Simulation summary

## HfZr3CN3 [P4mm], neutral Zr vacancy (next to 4 C and 2 N), 32-atom cell, from the pure elements
r²SCAN results
formation energy: 5.35 eV

## Y<sub>6</sub>Ge<sub>3</sub>Se<sub>2</sub>Te [C2/m, #12], neutral vacancy on the germanium sublattice (site 1 of 2), 36-atom cell, from the pure elements
r²SCAN+D3(BJ)-ATM results
formation energy: 2.51 eV

## V<sub>2</sub>S [P4/nmm, #129], neutral vacancy on the sulfur sublattice, 24-atom cell, V-rich
rVV10 results
formation energy: 0.70 eV

## NaY<sub>3</sub>SiS<sub>7</sub> [P6<sub>3</sub>, #173], neutral sodium self-interstitial, 24-atom cell, from the pure elements
r²SCAN results
formation energy: 1.68 eV